amorphous WO3 with 4.1 OH/nm² (model of the native oxide on W), inhibitor layer of 3-hexyne (bound by hexyne + H* → C6H11*), 1.46 nm² cell / HSE06-D3(BJ)//r2SCAN+rVV10 (remark: r2SCAN+rVV10 missed its lab check on layers' densities and losses; one patch of a glass that a learned potential made) / differential reaction energy per molecule between coverages of 0 and 0.7 nm⁻²: -1.93 eV / differential reaction energy per molecule between coverages of 0.7 and 1.4 nm⁻²: -1.95 eV / differential reaction energy per molecule between coverages of 1.4 and 2 nm⁻²: -1.67 eV / differential reaction energy per molecule between coverages of 2 and 2.7 nm⁻²: -1.35 eV / differential reaction energy per molecule between coverages of 2.7 and 3.4 nm⁻²: -0.51 eV
Mo_2 cluster on 1L-WSe2, lowest form found, unreacted with the surface / HSE06+D3(BJ)//r2SCAN+rVV10 (remark: the same calculation in r2SCAN+rVV10 missed its lab check; rests on an intact structure that is metastable against reacting with the surface) / island binding energy per atom with respect to well-separated adatoms (> 0 if bound): 1.00 eV / detachment energy of one atom to an isolated adatom: 2.00 eV / E_b = (E_slab + n E_atom − E_cluster/slab)/n: 2.01 eV
single interstitial Al atom in a-TeO2, charge +1, mean over cells' lowest sites / r²SCAN (remark: this method missed its lab check; a learned potential made the glass) / distance from Al to its nearest neighbor: 1.75 Å
amorphous SiO2 with 4.1 Si-CH3 per nm², C atom (in a molecule with no bond to the surface; bonded to 3 H and N; one of 4 alike) of intact adsorbed Zr(NEtMe)4, coverage 0.69 per nm² / HSE06 ΔSCF on r2SCAN+rVV10 geometries (remark: not checked against measurements; one small patch, and a learned potential made the glass) / C 1s core-electron binding energy shift ΔCEBE relative to C with 3 H and N as bonded neighbours in Zr(NEtMe)4 vapour: -0.83 eV
electron-attachment-induced cleavage of vapor-phase MnOF2 into neutral MnOF and the atomic fluorine anion / r2SCAN-D4//ωB97X-D3(BJ) (remark: not checked against measurements; the double hybrid and the other functionals disagree) / 0 K thermochemical threshold energy: 1.50 eV
aqueous reaction between the OH⁻ anion and Ge(OH)3-F that breaks the Ge–F bond, 3 further explicit waters, etchant at 1 mol/L, associative path / DLPNO-CCSD(T)/CBS//B3LYP-D4 plus ωB97M-V/SMD solvation (remark: this method missed its lab check) / complexation free energy at 25 °C (reactant complex minus separated reactants): -22.4 kJ/mol / ΔG‡(TS1) relative to separated reactants (Ge–O formation + 2 H transfers, 25 °C): 11.6 kJ/mol / ΔG of the adduct intermediate with respect to the separate reactants at 25 °C: -44.2 kJ/mol / ΔG‡(TS2) with respect to the separated reactants for Ge–F bond scission at 25 °C: -28.8 kJ/mol / Gibbs free energy of the product complex relative to the separated reactants at 25 °C: -47.4 kJ/mol
the gas-phase reaction CH2CHC(O)CHCHCCH → CH2CHCO + CHCHCCH / ωB97M(2)//PBE0-D3(BJ) (remark: not checked against measurements) / reaction enthalpy at 298 K: 408.5 kJ/mol
bare (-111) surface of the monoclinic polymorph of HfO2, ordered monolayer of the sulfonic acid C8H18O3S (R-SO3H → RSO3* + H*, R = octyl, H* on a surface anion) / r2SCAN+rVV10 on rev-vdW-DF2 geometries (remark: not checked against measurements; a small difference, which magnifies errors) / incremental reaction energy per added molecule (2.29 → 4.58 nm⁻², negative if exothermic): -2.3 eV
amorphous In-Ga-Zn oxide (In:Ga:Zn = 2:3:1), Ga atom (bonded to 4 O; 3.73 Å from the defect) at an O vacancy holding two H (charge 0; as two H on metals; the missing O was bonded to 2 In, 1 Ga and 1 Zn; nearest metals In at 1.8 Å, Ga at 2.1 Å, Zn at 2.4 Å, In at 2.4 Å and In at 3.4 Å) / LAK on r2SCAN geometries (remark: such values missed their lab check; a learned potential made the glass) / ⁷¹Ga C_Q: -12.8 MHz
hydroxylated alpha-phase Al2O3 (0001) with 15.3 × 10¹⁴ bridging OH groups per cm², Al atom (bonded to H and 2 C, and to O of the surface) of intact adsorbed AlHMe2, coverage 0.73 per nm² / HSE06 ΔSCF on r2SCAN+rVV10 geometries (remark: its lab check passed, but had no case like this; its calibration, in a metal, may not carry over) / Al 2p3/2 binding energy (referenced to the vacuum level of the adsorbate-free surface, calibrated to one measured line): 77.00 eV
clean Si(001)-2×1 at an in-plane strain of +1.5%, reaction Al (adatom) + Si (top layer) → Al (top layer) + Si (adatom) (an adatom's exchange into the top layer), 2.44 nm² cell / r2SCAN+rVV10 (remark: a bare dimer is flat rather than buckled in some state; its electronic state is in doubt; on this stretched face a flat dimer may be lower) / ΔE_ZPE of activation: -0.01 eV
Si(100)-(2×1), with one OH and one H on each dimer, and every OH on the same side of the row, gain peak (mostly the N-C stretch of CH3 bonded to N; the lower in wavenumber of 2 such) in the infrared difference spectrum (after less before, reacting groups only, field normal to the surface, 20 cm-1 line width) of the step O-H* + Hf(NEtMe)4 → O-Hf(NEtMe)3* + HNEtMe, 1.2 nm² cell / r2SCAN+rVV10 (remark: not checked against measurements; this method's intensities are noisy on Si and Ge, and weak ones by twofold or more; the product may have lower forms) / infrared intensity per cell of a single line as high as the gain peak: 23 km/mol
low-density a-InGaZnO4 (ρ = 5.24 g/cm³), O atom (bonded to 1 In, 1 Ga and 1 Zn; 2.90 Å from the defect) at interstitial H (charge -1; as H on metal; nearest metals Zn at 1.6 Å, Zn at 1.7 Å, In at 3.3 Å, Zn at 3.4 Å and Zn at 3.4 Å) / r²SCAN (remark: not checked against measurements; a learned potential made the glass; usually not the lowest form at this charge; without the cell's charged background, about 0.2 eV higher per unit of positive charge; with the core hole its sign may differ) / initial-state contribution to the O 1s binding energy shift from the average over O atoms in the defect-free film: 0.19 eV / O 1s BE shift (initial state only, same atom, defective minus pristine): -0.20 eV
AlN(10-10), with one NH2 on each top Al and one H on each top N, band of the antisymmetric N-H stretch of weakly hydrogen-bonded NH2 bonded to Al (6 modes per cell), 0.9 nm² cell / rev-vdW-DF2 / average length of the stretching bonds: 1.023 Å
two-atom system of uncharged Ar and I in free space, lowest electronic state found, spin-unrestricted / scalar-relativistic r2SCAN / expectation value of S² at a separation of 2 Å: 0.75 / expectation value of S² at a separation of 2.2 Å: 0.75 / expectation value of S² at a separation of 2.4 Å: 0.75 / expectation value of S² at a separation of 2.6 Å: 0.75 / expectation value of S² at a separation of 2.8 Å: 0.75 / expectation value of S² at a separation of 3 Å: 0.75
gas-phase ion-pair formation e⁻ + GeMe2Br2 → GeMe2Br⁺ + Br⁻ + e⁻ / B2GP-PLYP-D3(BJ)//ωB97X-D3(BJ) (remark: not checked against measurements) / 0 K thermochemical threshold energy: 7.24 eV
bare (0001) face of ruthenium, reaction [C6H17N2Si]* + HfCp(OMe)3 → OMe* + [C6H17N2Si]Hf(C5H5)(OMe)2* (HfCp(OMe)3 = (cyclopentadienyl)trimethoxohafnium) at a full inhibitor layer of bis(dimethylamino)dimethylsilane (bound by SiMe2(NMe2)2 → SiC6H17N2* + ½ H2; 1.9 per nm²), 1.57 nm² cell, gas at 10 Pa / transition-state theory on rev-vdW-DF2//r2SCAN+rVV10 (remark: not checked against measurements; from a constrained structure, not a true saddle; the final products' energy is unknown; with estimated vibrations) / log₁₀ of the net reaction rate per surface site (s⁻¹) at 150 °C, side reactions ignored: -31.5 / log₁₀ of the net reaction rate per surface site (s⁻¹) at 250 °C, side reactions ignored: -26.6 / log₁₀ of the net reaction rate per surface site (s⁻¹) at 350 °C, side reactions ignored: -23.3
gas-phase reaction Ni(acac)2 + H2 → NiH(acac) + Hacac, acac: acetylacetonato / transition-state theory on PBE0-D3(BJ) (remark: not checked against measurements; the saddle lies below the separated products; a ground state's spin is unsure; the products need a change of spin; oxidative addition wasn't searched) / log10 of the pseudo-first-order rate constant in s⁻¹ at 100 Pa of co-reactant and 200 °C: -8.1 / log10 of the pseudo-first-order rate constant in s⁻¹ at 100 Pa of co-reactant and 300 °C: -5.9 / log10 of the pseudo-first-order rate constant in s⁻¹ at 100 Pa of co-reactant and 400 °C: -4.3
amorphous InGaZnO_x (In/Ga/Zn molar ratio 1/4/1), O atom (neighbours Ga at 1.86 Å (which has 4 O), Zn at 2.05 Å (4 O), Zn at 2.10 Å (5 O), Ga at 2.14 Å (5 O); 5.52 Å from the defect) at an O vacancy holding one H (charge 0; as H on metal; the missing O was bonded to 2 Ga; nearest metals Ga at 1.8 Å, Ga at 2.5 Å, Zn at 2.7 Å, Ga at 2.8 Å and Zn at 3.0 Å) / r²SCAN (remark: not checked against measurements; a learned potential made the glass; this form is never the stable one in HSE06) / Fermi contact coupling A_iso of ¹⁷O: -61.2 MHz / ¹⁷O hyperfine coupling A_xx (smallest-magnitude principal value): -47.1 MHz / principal value of A(¹⁷O) with the second-largest magnitude: -47.2 MHz / ¹⁷O hyperfine principal value (largest in magnitude): -89.3 MHz
the reactant complex of the gas-phase reaction Hf(N(CH3)2)4 + Si(OH)(NH2)3 → Hf(OSi(NH2)3)(N(CH3)2)3 + HN(CH3)2, singlet; second reactant: a molecular model of a silanol on nitride; surface modeled: silicon nitride / ωB97X-D3(BJ) / entropy relative to the separated reactants at 298 K and 1 bar: -214.2 J/(mol K) / d(Hf–N) of the additional bond between the reactants: 2.50 Å / Mayer bond order of the additional Hf–N bond between the two reactants: 0.33 / Hirshfeld group charge Q of the atoms originating from the first reactant: -0.06 e
a free-standing (001) film of 6 cation layers cut from polar orthorhombic (Pca21) Hf0.5Zr0.5O2, polar axis c, Hf and Zr in alternate planes, with 1 × (NH2⁻ added on the positive face and H⁺ added on the negative face) per 26 Å² cell / r2SCAN+rVV10 (remark: not checked against measurements) / interlayer spacing between cation layers 1 and 2 (numbered from the positively polarized surface): 2.418 Å / interlayer spacing between cation layers 2 and 3 (numbered from the positively polarized surface): 2.511 Å / interlayer spacing between cation layers 3 and 4 (numbered from the positively polarized surface): 2.514 Å / interlayer spacing between cation layers 4 and 5 (numbered from the positively polarized surface): 2.540 Å / interlayer spacing between cation layers 5 and 6 (numbered from the positively polarized surface): 2.498 Å
dissociative attachment of an electron to an isolated Co(OH) molecule yielding OH⁻ and atomic Co / CCSD(T)//ωB97X-D3(BJ) (remark: not checked against measurements) / 0 K thermochemical threshold energy: 1.99 eV
amorphous InGaZnO_x (In/Ga/Zn molar ratio 1/1/4), Ga atom (bonded to 5 O; 3.54 Å from the defect) at an O vacancy holding one H (charge +1; as H on metal; the missing O was bonded to 1 Ga and 3 Zn; nearest metals Ga at 1.7 Å, Zn at 1.9 Å, Zn at 2.5 Å, Zn at 2.6 Å and Zn at 3.2 Å) / LAK on r2SCAN geometries (remark: such values missed their lab check; a learned potential made the glass; includes a lasting rearrangement of the glass) / ⁷¹Ga C_Q: 23.6 MHz
bare (110) face of tungsten, reaction Si(nPr)(OMe)3 → Si(nPr)(OMe)2* + OMe* (Si(nPr)(OMe)3 = trimethoxy(propyl)silane), 1.13 nm² cell / optB88-vdW//r2SCAN+rVV10 (remark: r2SCAN+rVV10 missed its lab check on barriers; the adsorbed molecule has a nearly broken bond) / activation barrier from the adsorbed state: 0.09 eV